DFT results

Task: estimate the the learned potential PET-MAD result for LuAuTe2 [Pna21].
Answer: MLIP energy of the lowest competing structure found relative to the crystal (both relaxed with the same MLIP) 19 meV/atom